* Sn<sub>4</sub>Ti<sub>6</sub>Gd (R-3m): r2SCAN magnetic moment 0.05 μB/atom
* Ba<sub>3</sub>GdB<sub>3</sub>O<sub>9</sub> (R-3): r2SCAN magnetic moment 0.44 μB/atom
* La<sub>7</sub>SbS<sub>5</sub> (Cmcm): r2SCAN+rVV10 magnetic moment 0.00 μB/atom
* UCsBS<sub>4</sub> (P2<sub>1</sub>/m): r2SCAN magnetic moment 0.29 μB/atom
* Rb2NaPuCl6 (P21/c): r2SCAN+U magnetic moment 0.50 μB/atom
* In<sub>2</sub>CuPd<sub>3</sub>Mn<sub>2</sub> (R3m): r2SCAN magnetic moment 1.10 μB/atom
* Cs3Np3ZrSe8 (R-3m): r2SCAN+rVV10 magnetic moment 0.80 μB/atom
* Zn<sub>6</sub>Sc<sub>2</sub>La (P6/mmm): r2SCAN magnetic moment 0.08 μB/atom
* Np<sub>3</sub>YLi<sub>4</sub>Se<sub>8</sub> (R-3m): r2SCAN magnetic moment 0.75 μB/atom
* MnGeO<sub>4</sub> (Cmmm): r2SCAN+U magnetic moment 0.00 μB/atom
* Ti3PtZn2 (P4mm): r2SCAN magnetic moment 0.00 μB/atom
* CoFeYP<sub>2</sub> (I-4m2): r2SCAN magnetic moment 0.00 μB/atom
* CuCoZr<sub>2</sub> (P4/mmm): r2SCAN magnetic moment 0.10 μB/atom
* Ni<sub>2</sub>GeSe<sub>3</sub> (Imm2): r2SCAN magnetic moment 0.00 μB/atom
* Ag<sub>2</sub>EuSrS<sub>2</sub>F<sub>2</sub> (P4mm): r2SCAN magnetic moment 0.87 μB/atom
* CaRuCl6 (C2/m): r2SCAN+rVV10 magnetic moment 0.00 μB/atom
* VOF<sub>2</sub> (P3<sub>1</sub>): r2SCAN+U magnetic moment 0.00 μB/atom
* SnPdCe (P-62m): r2SCAN magnetic moment 0.00 μB/atom
* URb<sub>2</sub>Te<sub>3</sub> (C2/m): r2SCAN+rVV10 magnetic moment 0.00 μB/atom
* MnTi<sub>5</sub>P<sub>6</sub>O<sub>24</sub> (P1): r2SCAN+U magnetic moment 0.00 μB/atom
* CuFe<sub>8</sub> (I4/mmm): r2SCAN magnetic moment 2.42 μB/atom
* Cr<sub>2</sub>ZnGeO<sub>6</sub> (R3): r2SCAN+U magnetic moment 0.60 μB/atom
* Al<sub>3</sub>PtHf<sub>2</sub> (R-3m): r2SCAN magnetic moment 0.00 μB/atom
* Ag5PdF8 (I-4): r2SCAN magnetic moment 0.07 μB/atom